{"formula": "CmFe2AsN", "sg": "#63", "xc": "r2SCAN", "mean Bader basin volume (Cm) [Å³]": 17.9, "mean Bader basin volume (Fe) [Å³]": 11.6, "mean Bader basin volume (As) [Å³]": 19.0, "mean Bader basin volume (N) [Å³]": 12.4}